Within DFT (PBEsol), Sc<sub>2</sub>MoSi<sub>2</sub> (P4/mbm) is found to have a shear modulus of 93 GPa and an elastic modulus (E) of 226 GPa.
Ba<sub>3</sub>B<sub>2</sub>N<sub>4</sub> (Pm-3m) was studied in an estimate of Ce³⁺'s light (r2SCAN+U ΔSCF and a learned potential's force constants, scaled to measurement), where its est. Ce(III) 5d-to-4f transition energy in emission equals 2.33 eV.
Within DFT (r2SCAN), Y4Au3ZnPb4 (P-43m) is found to have a shear modulus of 33 GPa and an elastic modulus (E) of 86 GPa.
The neutral B vacancy (V<sub>B</sub>) in stillwellite-type BaBPO<sub>5</sub> was studied in DFT (r2SCAN), where its vacancy-induced change in total magnetic moment equals 1 μB.
Mn<sub>5</sub>Si<sub>3</sub>B (P6<sub>3</sub>/mcm) was studied in DFT (r2SCAN), where its maximum magnetic moment on an individual atom equals 2.65 μB, its saturation magnetisation μ_0M_s equals 1.42 T, its absolute value of the spin polarization at E<sub>F</sub> equals 12 % and its E(lowest non-FM order) − E(FM) equals 108 meV per magnetic atom.
K2Li2NbAlAs4 (C222) was studied in DFT (r2SCAN), where its mass density equals 3.51 g/cc, its E<sub>compound</sub> − E<sub>competing</sub> phases equals 76 meV atom⁻¹ and its cohesive energy (E<sub>coh</sub>) equals 3.33 eV per atom.
Within DFT (r2SCAN), Ti3Ru3AlBi (I-4m2) is found to have a shear modulus of 29 GPa and an elastic modulus (E) of 76 GPa.
Within r2SCAN+rVV10, Sc<sub>2</sub>O<sub>3</sub> (C2/m) is found to have an E<sub>form</sub> of -3.8 eV per atom. In experiments on Sc2O3 (Ia-3), the formation enthalpy is -1908.7 kJ/mol (298 K).
Within DFT (r2SCAN), Sr<sub>29</sub>Ac<sub>2</sub>O<sub>32</sub> (C2/m) is found to have an incompressibility of 90 GPa.
Within DFT (r2SCAN), Re3RuO (P-3m1) is found to have an E<sub>form</sub> of -0.5 eV per atom.
AlBO3 (C2/c) was studied in r2SCAN+rVV10, where its calculated bandgap equals 7.5 eV.
BaBi<sub>4</sub>Te<sub>4</sub> (P-3m1) was studied in r2SCAN+rVV10, where its cell volume per atom equals 37 Å³ per atom.